First-principles data

Calculations on the reaction Si-H* + V(NMe2)4 → Si-V(NMe2)3* + HNMe2 (ligand exchange on a hydrogen-ended surface) on Si(100)-(2×1), with one H on each dimer atom (1.18 nm² cell) with rev-vdW-DF2//r²SCAN+rVV10 (remark: not checked against measurements) yield an adsorption energy before reaction (negative if bound) of -0.61 eV, a reaction energy (from the separated reactants to the separated products) of -0.18 eV, a reaction energy (from the separated reactants to the adsorbed products, before desorption) of -0.10 eV and a desorption energy of the gaseous product of -0.08 eV.
With HSE06-D3(BJ)//r²SCAN+rVV10, we obtain for the reaction O-H* + Ti(NMe2)4 → O-Ti(NMe2)3* + HNMe2 (first ligand exchange) on GaN(0001), with OH on three in four of the top Ga atoms and H2O on the rest (1.05 nm² cell) (remark: not checked against measurements; the polar slab has an unscreened field) an adsorption energy before reaction (negative if bound) of -0.79 eV.
With r²SCAN+rVV10, we obtain for the reaction CCTBA → CO* + C11H10Co2O5* (dissociative adsorption) on unpassivated W(110) surface (1.13 nm² supercell) (remark: not checked against measurements; a bond of the adsorbed molecule has already changed) an adsorption energy before reaction (negative if bound) of -8.72 eV.
Calculations on the reaction Cr(CO)6 → Cr(CO)5* + CO (neutral ligand's displacement) on hydroxylated α-Al2O3(0001) with 15.3 bridging OH/nm² (1.37 nm² supercell) with rev-vdW-DF2//r²SCAN+rVV10 (remark: not checked against measurements) yield an adsorption energy before reaction (negative if bound) of -0.37 eV, a reaction energy (from the separated reactants to the separated products) of 0.68 eV, a reaction energy (from the separated reactants to the adsorbed products, before desorption) of 0.48 eV and a desorption energy of the gaseous product of 0.20 eV.
With HSE06-D3(BJ)//r²SCAN+rVV10, we obtain for the reaction O-In(acac)2* + H2O → O-In(OH)(acac)* + Hacac (co-reactant's ligand exchange; following O-H* + In(acac)3 → O-In(acac)2* + Hacac; the grafted In is bonded to one O and one OH of the surface) on bixbyite In2O3(111) with a bridging hydroxyl coverage of 3.4 OH/nm² (1.78 nm² supercell) (remark: not checked against measurements) an adsorption energy before reaction (negative if bound) of -1.20 eV, a reaction energy (from the separated reactants to the separated products) of 1.28 eV, a reaction energy (from the separated reactants to the separated products, at the best site found) of 1.04 eV, a reaction energy (from the separated reactants to the adsorbed products, before desorption) of -0.17 eV and a desorption energy of the gaseous product of 1.45 eV.
Calculations on the ligand transfer Cl* + Hacac → acac* + HCl, which hands acac to a top Zn atom (originally bonded to 4 Cl) on delta-ZnCl2 (100) (1.82 nm² supercell) with rev-vdW-DF2//r²SCAN+rVV10 (remark: not checked against measurements) yield an adsorption energy before reaction (negative if bound) of -0.62 eV, a reaction energy (from the separated reactants to the adsorbed products, before desorption) of 0.59 eV and a reaction energy (from the separated reactants to the separated products, in the surface's lowest form found) of 0.43 eV.
Calculations on the reaction In(CH3)3(g) + H* → In(CH3)2* + CH4(g) (exchange with a surface group; the molecule's C atom bonds to the surface group's H atom, and the rest of the molecule stays on the surface) at a surface N atom on H-covered InN(000-1) (H on three top atoms in four, 1.30 nm² cell) with HSE06-D3(BJ)//r²SCAN+rVV10 (remark: not checked against measurements) yield an adsorption energy before reaction (negative if bound) of -2.01 eV, a reaction energy (from the separated reactants to the separated products) of -1.22 eV and a reaction energy (from the separated reactants to the adsorbed products, before desorption) of -1.04 eV.
With rev-vdW-DF2//r²SCAN+rVV10, we obtain for the reaction O-AlMe2* + tBuOH → O-AlMe(OtBu)* + CH4 (co-reactant's ligand exchange; following O-H* + AlMe3 → O-AlMe2* + CH4; the grafted Al is bonded to one O and one OH of the surface) on α-cristobalite SiO2(101) surface with 4.9 single silanol groups/nm² (cell area 1.63 nm²) (remark: not checked against measurements) an adsorption energy before reaction (negative if bound) of -1.12 eV, a reaction energy (from the separated reactants to the separated products) of -1.18 eV, a reaction energy (from the separated reactants to the separated products, at the best site found) of -1.98 eV, a reaction energy (from the separated reactants to the adsorbed products, before desorption) of -1.43 eV and a desorption energy of the gaseous product of 0.25 eV.
With RPBE//r²SCAN+rVV10, we obtain for the ligand transfer F* + In(CH3)3 → CH3* + InF(CH3)2, which hands CH3 to a top Zr atom (originally bonded to 6 F) on (100) crystal plane of beta-phase ZrF4, as a surface (1.54 nm² supercell) (remark: not checked against measurements) an adsorption energy before reaction (negative if bound) of 0.13 eV, a reaction energy (from the separated reactants to the separated products) of 1.17 eV, a reaction energy (from the separated reactants to the adsorbed products, before desorption) of 0.63 eV and a desorption energy of the gaseous product of 0.54 eV.
With ωB97M-V//r²SCAN+rVV10, we obtain for the ligand transfer F* + AlCl(CH3)2 → CH3* + AlFCl(CH3), which hands CH3 to a top Sc atom (originally bonded to 5 F; already with 1 CH3 in place of as many F) on (100) ScF3 at the fivefold site (1.62 nm² supercell) (remark: not checked against measurements) an adsorption energy before reaction (negative if bound) of -2.36 eV.
With HSE06-D3(BJ)//r²SCAN+rVV10, we obtain for the reaction Al(CH3)3(g) → Al(CH3)2* + CH3* (dissociative adsorption; Al(CH3)2 goes to the N rest atom and CH3 to the Al adatom) at an adatom and the nearest rest atom (bare Al and bare N) on 2×2 Al adatom structure of clean AlN(000-1) (1.00 nm² supercell) (remark: not checked against measurements) an adsorption energy before reaction (negative if bound) of -3.89 eV.
With HSE06-D3(BJ)//r²SCAN+rVV10, we obtain for the reaction N-H* + NiCp2 → N-Ni(C5H5)* + CpH (first ligand exchange) on β-phase Si3N4(0001) with surface group densities of 6.0 nm⁻² (NH2) and 6.0 nm⁻² (NH) (1.50 nm² supercell) (remark: not checked against measurements) an adsorption energy before reaction (negative if bound) of -0.56 eV and a reaction energy (from the separated reactants to the separated products, at the best site found) of 0.47 eV.
With RPBE//r²SCAN+rVV10, we obtain for the reaction SiCl4 → SiCl3* + Cl* (dissociative adsorption) on bare TiN(100) facet (1.16 nm² supercell) (remark: not checked against measurements) an adsorption energy before reaction (negative if bound) of -0.25 eV, a reaction energy (from the separated reactants to the product) of -0.57 eV and a reaction energy (from the separated reactants to the product, at the best site found) of -1.24 eV.
With RPBE//r²SCAN+rVV10, we obtain for the reaction InMe3 → InMe2* + Me* (dissociative adsorption) on bare Cu2O(111) (cell area 1.24 nm²) (remark: not checked against measurements; a more strongly bound state lies off this path; includes a rearrangement of the surface; the gas binds more strongly elsewhere, from where a barrier would be higher; the reference surface relaxed to a lower form; the surface rearranged as it relaxed) an adsorption energy before reaction (negative if bound) of -0.49 eV.
With HSE06-D3(BJ)//r²SCAN+rVV10, we obtain for the reaction O-ZrCl3* + H2O → O-ZrCl2(OH)* + HCl (co-reactant's ligand exchange; following O-H* + ZrCl4 → O-ZrCl3* + HCl; the grafted Zr is bonded to two O and one OH of the surface) on hydroxylated monoclinic HfO2(-111), with 2.3 terminal OH and 2.3 bridging OH per nm² (cell area 1.31 nm²) (remark: not checked against measurements) an adsorption energy before reaction (negative if bound) of -1.42 eV, a reaction energy (from the separated reactants to the separated products) of 0.46 eV, a reaction energy (from the separated reactants to the separated products, at the best site found) of 0.12 eV, a reaction energy (from the separated reactants to the adsorbed products, before desorption) of -0.12 eV and a desorption energy of the gaseous product of 0.58 eV.
Calculations on the etch step (*Ge)GeF3 + HCl(g) → *GeH + GeClF3(g) (HCl breaking the last Ge-Ge back bond; once the site has reacted with 2 F2) on germanium (100) surface in the 2×1 reconstruction with one fluorine atom at each end of every dimer (cell area 1.28 nm²) with HSE06-D3(BJ)//r²SCAN+rVV10 (remark: not checked against measurements) yield an adsorption energy before reaction (negative if bound) of -0.34 eV and a reaction energy (from the separated reactants to the separated products, at the best site found) of 0.11 eV.